Computed values

Q: What does HSE give for interstitial Si in trigonal Te (P3121) (remark: this charge state isn't settled)?
A: The minimum Si–Te interatomic distance in charge state +4 is 2.49 angstrom.